Simulation summary

Calculations on boundary diffusion of O in hcp Ru along the (20$\bar{2}$1)[1$\bar{2}$10] symmetric tilt boundary with DFT-PBEsol (remark: the same calculation in r2SCAN missed its lab check) yield an excess energy of O on a substitutional site over the most favorable O configuration there of 0.27 eV and a ΔE(O_i) relative to the most stable O state there of 0.00 eV.
Calculations on GB diffusion of O in fcc Cu, Σ9 (114)[1$\bar{1}$0] symmetric tilt boundary with RPBE (remark: the same calculation in r2SCAN missed its lab check) yield an excess energy of O on a substitutional site over the most favorable O configuration there of 0.45 eV and a ΔE(O_i) relative to the most stable O state there of 0.00 eV.